First-principles data

Within r2SCAN+rVV10, a C atom (bonded to O and Co, and to Ta of the surface; one of 4 alike) of intact adsorbed dicobalt hexacarbonyl tert-butylacetylene on bare cubic TaN(100), distorted (coverage 0.65 per nm²) (remark: the thin slab distorts; the surface is metastable, as it has a lower form; a lower magnetic state wasn't used; partly dissociated, with a bond stretched by over 18%) is found to have a C-O bond distance of 1.25 angstrom, a C-Co bond distance of 1.75 angstrom, a bond length between adsorbate C and surface Ta of 2.23 angstrom and a height relative to the topmost heavy atom of the surface before adsorption of 1.6 angstrom.
A Mg–C defect pair (MgZr–CO) in monoclinic zirconium(IV) oxide (P21/c) (defect charge -2, O site with CN = 3, C1 point symmetry) was studied in PBEsol at r2SCAN's lattice, where its C–O bond length at the defect equals 1.503 angstrom.